DFT results

MgNNa (P4/nmm) / DFT-r2SCAN / calculated Eg: 1.40 eV
In2NSb (Pna21) / DFT-r2SCAN / calculated Eg: 0.14 eV
B2Cu2NaS6Sc (P-3) / HSEsol / calculated Eg: 2.72 eV
La3Nb3O14Sr2 (C2) / DFT-HSE06 / calculated Eg: 4.65 eV